Simulation summary

| Formula | Space group | Theory | Shortest distance from Sc to its first shell of neighbours [Å] | Longest distance from Sc to its first shell of neighbours [Å] |
|---|---|---|---|---|
| monoclinic O8 Sc3 Y1 | #8 | r2SCAN | 2.053 | 2.303 |
| ScTaO4 | C2/c | HSE06 | 2.111 | 2.472 |